First-principles data

crystal & symmetry & case & functional & remark & result & experiment \\
\hline
tetragonal SnBeAg$_2$S$_4$ & I-4, tetragonal & Ag-on-Sn antisite defect & hybrid DFT (HSE06) & - & transition level above valence band (+1/0) 0.19 eV; transition level below conduction band (+1/0) 1.88 eV; transition level above valence band (0/-1) 0.63 eV; transition level below conduction band (0/-1) 1.45 eV; transition level above valence band (-1/-2) 1.23 eV; transition level below conduction band (-1/-2) 0.84 eV & - \\
β-gallium sesquioxide & C2/m, monoclinic & N at the O position, 4i position, fractional coordinates 0.5, 0, 0.76 & hybrid DFT (HSE06) & - & transition level above valence band (+1/0) 1.64 eV; transition level below conduction band (+1/0) 2.57 eV; transition level above valence band (0/-1) 2.97 eV; transition level below conduction band (0/-1) 1.23 eV & Ga2O3 (β, C2/m): defect level above the valence band 0.165 eV (film, for N, acceptor) \\
gallium mononitride & - & C-vacancy pair ($\mathrm{C_{N}}$–$\mathrm{V_{N}}$) & DFT (r2SCAN) & - & transition level above valence band (+2/0) 0.33 eV & - \\
baddeleyite-type hafnium(IV) oxide & - & F-vacancy pair ($\mathrm{F_{O}}$–$\mathrm{V_{O}}$) & DFT (r2SCAN) & at or just beyond a band edge in HSE06 & transition level above valence band (-2/-3) 4.92 eV & - \\
CdGa4As4S & R3m & N on S's site & hybrid DFT (HSE06) & - & transition level above valence band (0/-1) 0.04 eV; transition level below conduction band (0/-1) 1.20 eV & - \\
Ga8SbAs7 & F-43m & O on Sb's site & DD-RSH-CAM & further charges may be stable & transition level above valence band (+1/-1) 0.75 eV; transition level below conduction band (+1/-1) 0.28 eV & - \\
monoclinic antimonous sulfate & P2$_1$/c, monoclinic & Sn at the Sb position, atomic position 4e: 0.12, 0.2, 0.44 & hybrid DFT (HSE06) & - & transition level above valence band (+1/-1) 1.92 eV; transition level below conduction band (+1/-1) 3.66 eV & - \\
rhombohedral AlInSb$_2$ & R3m, rhombohedral & Sb-on-Al antisite defect & hybrid DFT (HSE06) & - & transition level above valence band (+2/+1) 0.24 eV; transition level below conduction band (+2/+1) 0.92 eV; transition level above valence band (+1/0) 0.59 eV; transition level below conduction band (+1/0) 0.58 eV & - \\
1T-zirconium disulphide & - & F at the S position & r²SCAN+rVV10 with HSE06 band edges & further charges may be stable & transition level above valence band (+1/0) 1.66 eV; transition level below conduction band (+1/0) 0.02 eV & - \\
triclinic AlGa$_7$O$_{12}$ & P-1, triclinic & Si at the Al position & r²SCAN with HSE06 band edges & - & transition level above valence band (+1/0) 4.34 eV; transition level below conduction band (+1/0) 0.03 eV & - \\
monoclinic GeTa$_2$O$_6$ & Cc, monoclinic & Ta-on-Ge antisite defect & r²SCAN with HSE06 band edges & - & transition level above valence band (+3/+2) 1.79 eV; transition level below conduction band (+3/+2) 1.51 eV; transition level above valence band (+2/0) 2.48 eV; transition level below conduction band (+2/0) 0.82 eV; transition level above valence band (0/-1) 2.80 eV; transition level below conduction band (0/-1) 0.50 eV & - \\
tetragonal AlGa$_3$P$_4$ & I-42m, tetragonal & Mg at the Al position & r²SCAN with HSE06 band edges & - & transition level above valence band (0/-1) 0.07 eV; transition level below conduction band (0/-1) 2.22 eV & - \\
body-centered tetragonal niobium(IV) oxide & I4$_1$/a, tetragonal & C at the O position, Wyckoff site 16f, x = 0.01, y = 0.37, z = 0.99 & hybrid DFT (HSE06) & further charges may be stable; The perfect crystal gains by a distortion that a defect or a carrier set off in another calculation, so it is probably unstable at 0 K, and these numbers are for the undistorted form & transition level above valence band (0/-1) 0.93 eV; transition level below conduction band (0/-1) 0.56 eV; transition level above valence band (-1/-2) 1.02 eV; transition level below conduction band (-1/-2) 0.47 eV & - \\
orthorhombic VMg$_2$N$_3$ & Cmc2$_1$, orthorhombic & Mo at the vanadium position & DD-RSH-CAM & - & transition level above valence band (+1/0) 2.23 eV; transition level below conduction band (+1/0) 1.52 eV & - \\
orthorhombic Al$_2$Sr$_2$O$_5$ & Ima2, orthorhombic & native Al interstitial & r²SCAN with HSE06 band edges & further charges may be stable & transition level above valence band (+3/+1) 3.60 eV; transition level below conduction band (+3/+1) 0.97 eV & - \\
rhombohedral LaSrAsSe & R3m, rhombohedral & Sr vacancy & DD-RSH-CAM & - & transition level above valence band (+2/-2) 0.78 eV; transition level below conduction band (+2/-2) 0.69 eV & - \\